DFT-LDA run on VTi3S4Te4 in P3m1, trigonal, on the lattice of VSn3S4Te4 finished: max. atomic spin moment ms = 1.440 μB
MS2 run on Mg2MnSe3 in Imm2, orthorhombic, at 4 GPa finished: max. atomic spin moment ms = 4.215 μB
r2SCAN meta-GGA run on Eu2H3Cl in P-3m1, +0.8% biaxial strain in the (0001) plane finished: max. atomic spin moment ms = 6.756 μB, strain energy = 0.683 meV/atom, mean in-plane stress (negative in compression) = 0.859 GPa
HSE06 hybrid DFT run on LiTbNiSn in F-43m finished: max. atomic spin moment ms = 5.957 μB
DFT-LDA run on C4H10Br2CuN10 in P-1, at 4 GPa finished: max. atomic spin moment ms = 0.476 μB
MS0 run on Mg2MnIBr5 in Cm, spins alternating (110) planes finished: max. atomic spin moment ms = 4.528 μB
HSE06 hybrid DFT run on lanthanum vanadium trioxide (LaVO3) in Imma, orthorhombic finished: max. atomic spin moment ms = 1.823 μB; vs measured: LaVO3 (phase not stated): ordered moment 1.3 μB (for V, C-type antiferromagnetic phase, approximate)
HSE06+D3(BJ) run on HfVBr6 in P-31m, spins 120° spiral finished: max. atomic spin moment ms = 2.572 μB, relative energy (FM start = 0) = -18.65 meV per V atom